{"formula": "A-La2O3", "case": "nickel incorporated on the lanthanum sublattice (Ni_La), charge +1, spin 2, about Cs symmetry, nucleus: La with 7 O at 2.32 to 2.68 Å, 5.97 Å from the atom with the most spin", "xc": "r2SCAN on HSE06 geometries", "remark": "hardly checked against measurements for such a metal; a lower, rearranged state exists; the isotropic part lacks core polarization", "isotropic ¹³⁹La hyperfine coupling a [MHz]": 1.16, "axial ¹³⁹La hyperfine coupling b (A∥ = a + 2b) [MHz]": 6.90}